Computed values

r2SCAN predicts that an O atom (bonded to 4 In; 3.85 Å from the defect) at interstitial H (charge -1; as H on metal; nearest metals Ga at 1.6 Å, In at 2.8 Å, In at 3.1 Å, In at 3.3 Å and Ga at 3.3 Å) in non-crystalline In–Ga–Zn oxide with [In]:[Ga]:[Zn] = 4:1:1 (remark: such values missed their lab check; a learned potential made the glass; usually not the lowest form at this charge) has a quadrupole coupling C_Q of ¹⁷O of 1.93 MHz and a field-gradient asymmetry η of 0.78.
r²SCAN on HSE06 geometries gives the (Mg$_\text{C}$ + Al$_\text{C}$) complex in cubic C [Fd-3m, #227] (charge +1, spin 1, about C3v symmetry, nucleus: C with 4 C at 1.53 to 1.55 Å, 2.38 Å from the atom with the most spin, mean of 3 alike) (remark: in a test radical the isotropic part was over 25% off the all-electron value) an isotropic ¹³C hyperfine coupling a of 12.4 MHz and an axial ¹³C hyperfine coupling b (A∥ = a + 2b) of 2.32 MHz.
HISS predicts that La_Hf point defect close to the interface of amorphous HfO$_{2}$ on amorphous InGaZn$_{4}$O$_{7}$ (at a depth of 0.8 Å in amorphous HfO$_{2}$ from interface 1, 5-fold coordinated by O) (remark: one site in one model; a metastable level in HSE06; the same calculation in HSE06 missed its lab check) has a transition level above valence band of amorphous InGaZn4O7 (0/-1) of 1.55 eV.
r²SCAN+rVV10 gives the band of the Ir-H stretch of IrH bonded to 9 Ir and Si (one mode per cell) at the reacting site after the step SiH2Cl* → SiH2* + Cl* (earlier: SiH2Cl2 dissociates at its bond to Cl) on Ir(111) with no preadsorbed species (simulation cell of 1.0 nm²) (remark: not checked against measurements; one H had left the Si atom beforehand, which the equation doesn't show; the product may have lower forms) an infrared intensity (per cell, field normal to the surface) of 1.2 km/mol.